According to HSE06 hybrid DFT, HfTaAl (P6$_{3}$/mmc, no. 194) has a calculated energy gap of 0.00 eV.